DFT results

orthorhombic Ba$_2$BiF$_8$ in Imm2
functional: r²SCAN
electron effective mass along [010]: 13 m_e